Simulation summary

zinc-blende SiGe, P$_\text{Si}$–H$_\text{i}$ center, an ordered alloy, charge 0, atom: P with 1 H at 1.49 Å and 4 Ge at 2.38 to 2.73 Å, part of the defect
functional: r2SCAN ΔSCF
remark: such values missed their lab check, which had only other elements; one k-point can split like atoms by about 0.3 eV
P 2p BE shift referenced to the phosphorus-on-germanium defect with charge +1: -0.55 eV
initial-state contribution to the P 2p core-level shift relative to substitutional P on the Ge site in charge state +1: -0.53 eV
final-state screening term in ΔE$_B$(P 2p) relative to P_Ge(q = +1): -0.02 eV